Calculated properties

| Compound | Symmetry | System | Method | Result |
|---|---|---|---|---|
| Pt2PdNiSi4 | Pm | -2.4% biaxial strain in the (100) plane | PBE | longest distance from Si to its first shell of neighbours 2.877 Å; strain normal to the (100) plane 2.625 % |
| ordered Hf$_{0.25}$Ti$_{0.75}$Si | Pm | biaxially strained by -3% in the (001) plane | PBE | longest distance from Si to its first shell of neighbours 2.868 Å; strain normal to the (001) plane 2.837 % |